Simulation summary

1. potassium tetrachloroaurate (#14), neutral native gold interstitial (Auᵢ), 24-atom host supercell: MS2 calculated max. energy gap near E_F 2.111 eV